CaAlTiN<sub>3</sub> (space group Cc)
functional: HSE06
magnetization M: 0.00 μ_B/atom

Na<sub>4</sub>Ba<sub>3</sub>Ge<sub>2</sub>N<sub>6</sub> (space group C2/m)
functional: r2SCAN
magnetization M: 0.00 μ_B/atom

Fe<sub>4</sub>O<sub>3</sub>F<sub>5</sub> (space group Cmcm)
functional: r2SCAN+U
magnetization M: 0.08 μ_B/atom

SrCaN (space group R3m)
functional: r2SCAN
magnetization M: 0.00 μ_B/atom

PtAlO4 (space group I41md)
functional: r2SCAN
magnetization M: 0.17 μ_B/atom

Li3MgS8 (space group R-3)
functional: r2SCAN
magnetization M: 0.00 μ_B/atom

Ra<sub>2</sub>SrMoO<sub>6</sub> (space group R-3)
functional: r2SCAN+U
magnetization M: 0.00 μ_B/atom

Hf<sub>2</sub>Ta<sub>2</sub>O<sub>9</sub> (space group C2/c)
functional: r2SCAN
magnetization M: 0.00 μ_B/atom

Pb3As4O9 (space group R3m)
functional: HSE06
magnetization M: 0.00 μ_B/atom

IrPd<sub>6</sub>Ge (space group Fm-3m)
functional: r2SCAN
magnetization M: 0.00 μ_B/atom

FeGaN<sub>2</sub> (space group Pna2<sub>1</sub>)
functional: r2SCAN
magnetization M: 0.00 μ_B/atom

GeAs<sub>2</sub>Te<sub>2</sub> (space group R-3m)
functional: r2SCAN+rVV10
magnetization M: 0.00 μ_B/atom

LaBiO<sub>2</sub>S (space group Cmcm)
functional: HSE06
magnetization M: 0.00 μ_B/atom

Lu<sub>2</sub>AgSi<sub>3</sub> (space group Imm2)
functional: LDA
magnetization M: 0.00 μ_B/atom

ZnGaBO<sub>4</sub> (space group R3)
functional: r2SCAN
magnetization M: 0.00 μ_B/atom

MgZn<sub>2</sub>As<sub>2</sub> (space group I4<sub>1</sub>/acd)
functional: r2SCAN+rVV10
magnetization M: 0.00 μ_B/atom

TiW<sub>3</sub>O<sub>8</sub> (space group Pm)
functional: r2SCAN+U
magnetization M: 0.00 μ_B/atom

Be4Si2CN4 (space group I-4m2)
functional: r2SCAN+rVV10
magnetization M: 0.00 μ_B/atom

SmNiH4 (space group Cmcm)
functional: r2SCAN
remark: 4f moments left out
magnetization M: 0.00 μ_B/atom

Sn<sub>5</sub>Ge (space group Ccce)
functional: r2SCAN
magnetization M: 0.00 μ_B/atom

Ga<sub>2</sub>Al<sub>4</sub>S<sub>9</sub> (space group Cc)
functional: r2SCAN
magnetization M: 0.00 μ_B/atom

ordered Cs<sub>2</sub>SnBr<sub>1.5</sub>Cl<sub>4.5</sub> (space group Cmm2)
functional: r2SCAN
magnetization M: 0.00 μ_B/atom

ScV(BO<sub>3</sub>)<sub>2</sub> (space group R-3)
functional: r2SCAN
remark: the magnetic order is undecided
magnetization M: 0.20 μ_B/atom

In<sub>3</sub>SeS<sub>3</sub> (space group I-43m)
functional: r2SCAN
magnetization M: 0.00 μ_B/atom

ordered Mg<sub>0.75</sub>Hg<sub>0.25</sub>Se (space group P-43m)
functional: r2SCAN+rVV10
magnetization M: 0.00 μ_B/atom

BaSrAg2O4 (space group P4/mmm)
functional: r2SCAN
magnetization M: 0.00 μ_B/atom

CsIn(TeO<sub>3</sub>)BrCl (space group P2<sub>1</sub>/c)
functional: HSE06
magnetization M: 0.00 μ_B/atom

BeWO<sub>4</sub> (space group I4<sub>1</sub>/amd)
functional: HSE06
magnetization M: 0.00 μ_B/atom

TiSe<sub>5</sub> (space group P2<sub>1</sub>/m)
functional: r2SCAN+D4
magnetization M: 0.00 μ_B/atom

Ti2SnO6 (space group C2/m)
functional: B3LYP
magnetization M: 0.00 μ_B/atom

La<sub>2</sub>Bi<sub>2</sub>Ti<sub>2</sub>O<sub>3</sub> (space group I4/mmm)
functional: r2SCAN
magnetization M: 0.00 μ_B/atom

ZnInGaAs2S (space group Cm)
functional: r2SCAN
magnetization M: 0.00 μ_B/atom